Al4N3P (P-6m2) | PBE+D3(BJ) | lowest q = 0 optical phonon frequency ν_opt (minus sign if imaginary): -387.2 cm^-1
cubic BaTiO3 (Pm-3m) | DFT (PBEsol) | effective mass of electrons: 0.56 m_e [lab value: BaTiO3 (phase not stated): electron mass = 10 m_e (smallest effective mass, slightly oxygen-deficient)]